Calculated properties

4H-SiC [P6$_3$mc, No. 186], $\mathrm{B_{Si}}$, 4H polytype, charge 0, spin 1/2, on the hexagonal site of Si, about Cs symmetry, nucleus: Si with 4 C at 1.86 to 1.89 Å, 1.86 Å from the atom with the most spin, mean of 2 alike; PBEsol on HSE06 geometries (remark: the isotropic part lacks core polarization); A$_{iso}$(²⁹Si) 17.7 MHz; silicon-29 dipolar hyperfine coupling constant (A∥ − A$_{iso}$)/2 0.22 MHz
atomic Br adsorbed on hydroxylated monoclinic ZrO$_2$(-111) (bridging OH: 4.5 nm⁻²), coverage of 0.75 × 10¹⁴ cm⁻²; r²SCAN+rVV10; shortest bond from adsorbate Br to surface Zr 2.83 Å; shortest H···Br hydrogen-bond distance (surface O-H donor) 2.50 Å
Ti(N(CH3)2)2(HCl)(NH2) adsorbed on N/Ti-terminated TiN(100); rev-vdW-DF2 (remark: some starts fell apart, so it may be short-lived); shortest Ti–N bond length between adsorbate and surface 1.95 Å; shortest Ti-Ti bond length at the adsorbate/surface interface 2.90 Å; shortest N–Ti bond length between adsorbate and surface 2.20 Å; longest Ti-N bond length in the adsorbate 2.17 Å; longest C-N bond length in the adsorbate 1.47 Å; intramolecular Ti–Cl bond length of the adsorbed species 2.77 Å
HfF4(100) with one added HfF4 unit, reaction Hf(acac)* + F* + Sn(acac)2(g) → Hf(acac)2* + SnF(acac)(g) at the added Hf atom (originally bonded to 6 F), 1.52 nm² cell; r²SCAN+rVV10 (remark: not checked against measurements); reaction energy ΔE for taking up the ligand -0.79 eV
dangling bond on a Si atom with two Si-Ge bonds and one Si-O bond near the interface of a HfO$_2$/SiO$_2$ gate stack on Si$_{0.75}$Ge$_{0.25}$(001) pseudomorphically strained to Si, 0.4 Å into the Si0.75Ge0.25 from interface 4, the lower (001) face of Si0.75Ge0.25 against SiO2, total charge +1, reaction: Si-H + H on an anion → bare Si + H2; HSE06 + transition-state theory with a kT/h prefactor (remark: one path at one site in one model; the reactants have a lower arrangement; this method missed its lab check); log10 of the zero-point-energy-corrected forward reaction frequency in Hz (s⁻¹) at 125 °C 4.3; log10 of the zero-point-energy-corrected forward reaction frequency in Hz (s⁻¹) at 400 °C 8.1
*CH$_3$CH(CH$_2$)CH$_3$ → *CH$_3$C(CH$_2$)CH$_3$ + *H on the Al/Co-terminated CoAl(110) facet; harmonic transition-state theory on rev-vdW-DF2 (remark: this method missed its lab check on barriers); 200 °C forward rate constant, log10(k/s⁻¹) 11.3; 300 °C forward rate constant, log10(k/s⁻¹) 11.4; 400 °C forward rate constant, log10(k/s⁻¹) 11.5; log10 of the reverse rate constant in s⁻¹ at 300 °C, per site at unit coverages 5.7
vapor-phase ligand metathesis of Zn(CH$_3$)$_2$ with Si$_2$H$_6$ giving ZnH(CH$_3$) and CH$_3$SiH$_2$SiH$_3$; transition-state theory with Eckart tunneling on r²SCAN-D4//ωB97X-D3(BJ) (remark: not checked against measurements); common logarithm of the high-pressure limiting rate coefficient in cm³ molecule⁻¹ s⁻¹ at 100 °C -32.2; common logarithm of the high-pressure limiting rate coefficient in cm³ molecule⁻¹ s⁻¹ at 200 °C -28.3; common logarithm of the high-pressure limiting rate coefficient in cm³ molecule⁻¹ s⁻¹ at 300 °C -25.8; common logarithm of the high-pressure limiting rate coefficient in cm³ molecule⁻¹ s⁻¹ at 400 °C -24.0
β-Si$_3$N$_4$, $\mathrm{Ge_{Si}}$–$\mathrm{V_{N}}$, charge 0, spin 1/2, on the N site with 3 Si at a mean 1.73 Å, about Cs symmetry, nucleus: N with 2 Si at 1.72 Å and 1 Ge at 1.95 Å, 3.02 Å from the atom with the most spin; DFT-HSE06; nitrogen-14 hyperfine interaction tensor eigenvalue closest to zero 16.3 MHz; intermediate-magnitude principal value of the ¹⁴N hyperfine tensor 16.4 MHz; largest-magnitude principal value of the ¹⁴N hyperfine tensor 22.2 MHz; core polarisation term of the ¹⁴N isotropic HFCC -1.50 MHz
near-interface V_N in a SiO$_2$/Si$_3$N$_4$ stack, 6.2 Å from interface 2 on the amorphous Si$_3$N$_4$ side, bonded to 3 Si atoms, E$_F$ at the valence-band top of amorphous Si$_3$N$_4$, relative to molecular N$_2$; HISS (remark: one site in one model; not checked against measurements); ΔH$_f$ (q = +2) 1.06 eV; ΔH$_f$ (q = 0) 4.31 eV; ΔH$_f$ (q = -1) 7.70 eV; ΔH$_f$ (q = -2) 11.58 eV; ΔH$_f$ (q = -3) 15.51 eV
(110)-oriented rutile TiO$_2$ with a bare surface, etch step HCl(g) → Cl (on 1 Ti) + H (on 1 O) (HCl splitting its H-Cl bond, starting over Ti and O), surface unit cell of 1.15 nm²; r²SCAN+rVV10 (remark: not checked against measurements; sensitive to the slab's thickness); energy change from the separated reactants to the product -1.54 eV
InGaZnO$_4$ (amorphous, low density, 5.53 g/cm³), Zn atom (bonded to 4 O; 3.56 Å from the defect) at interstitial H (charge +1; as a hydroxyl; nearest metals In at 2.6 Å, Zn at 2.7 Å, In at 2.8 Å, Ga at 3.0 Å and In at 3.1 Å); HSE06 on r²SCAN geometries (remark: such values missed their lab check; a learned potential made the glass); QCC C_Q for Zn-67 -28.7 MHz
gas-phase reaction SiH2I2 → SiH2I + I; rev-vdW-DF2//PBE0-D3(BJ) (remark: not checked against measurements); reaction enthalpy Δ$_r$H at T = 298 K 285.2 kJ mol⁻¹
second transition state in the aqueous cleavage of the Si-B bond of SiH2(OH)-BH3⁻ (a cluster model of boron-doped silicon) by OH⁻, 3 further explicit waters, etchant at 1 mol/L, direct path with no adduct; at this point: Si-O forms, Si-B breaks and H transfer; B3LYP-D4/C-PCM (remark: continuum solvation is poor at so high a charge); Si-B bond distance (bond to the leaving group) 2.568 Å; magnitude of the imaginary wavenumber 69 cm⁻¹; d(Si–O) of the forming bond 2.765 Å; angle between the incoming and leaving groups at the reaction center 150 °
reactant complex of the gas-phase ligand exchange AlH(CH3)2 + AlH(CH3)2 → AlH2(CH3) + Al(CH3)3, singlet state; ωB97M-V//ωB97X-D3(BJ) (remark: not checked against measurements); enthalpy relative to the separated reactants at 298 K -139.2 kJ mol⁻¹
amorphous In-Ga-Zn oxide (In:Ga:Zn = 2:1:2), O atom (bonded to 3 In and 1 Ga at 1.82 to 2.31 Å), defect-free, quenched sample 3; r²SCAN with semicore states (remark: such values missed their lab check; a learned potential made the glass); NQCC C_Q for ¹⁷O -2.34 MHz
Si-N bond scission by aqueous H$_2$SO$_4$ in Si(NH$_2$)$_3$-N(SiH$_3$)$_2$ (a model cluster for Si3N4), explicit solvation by 3 extra waters, 1 molar etchant in preassociated form, associative channel; ωB97M-V/SMD//B3LYP-D4 (remark: this method missed its lab check); free energy of the fourth transition state (forming the Si–O bond) with respect to the isolated reactants at 25 °C -55.4 kJ mol⁻¹; ΔG of adduct intermediate IM4 with respect to the separate reactants at 25 °C -128.1 kJ mol⁻¹; Gibbs free energy of the fifth transition state (2 H transfers) relative to the separated reactants at 25 °C -44.8 kJ mol⁻¹; Gibbs free energy at 25 °C of adduct intermediate Int5 referenced to the infinitely separated reactants -60.7 kJ mol⁻¹; Gibbs free energy of TS6 (Si-N bond cleavage) relative to the separated reactants at 25 °C -55.1 kJ mol⁻¹; Gibbs free energy of the product complex relative to the separated reactants at 25 °C -116.2 kJ mol⁻¹